DFT results

Within r2SCAN+rVV10, acetic acid adsorbed on Ge(111), with one H on each top Ge atom (coverage 0.80 per nm², intact) is found to have a shortest nonbonded distance from adsorbate H to surface H of 1.84 Å, a largest change in C-O bond length on adsorption of -0.006 Å, a largest change in O-H bond length on adsorption of 0.006 Å and a largest change in C-H bond length on adsorption of 0.001 Å.